| Formula | System | Functional | min. N-Ru interatomic distance, d_min [Å] | net Bader charge of the N solute atom [e] | Voronoi cell volume of the N solute [Å3] |
|---|---|---|---|---|---|
| N interstitial solute at the 70° (10 -6 -4 1)/(8 -6 -2 -9) asymmetric GB in hcp-Ru | 130 sites prescreened with a machine-learned potential, this one at rank 92 from the most stable, 0.99 solute atoms per square nanometre | r2SCAN | 1.88 | -0.99 | 9.7 |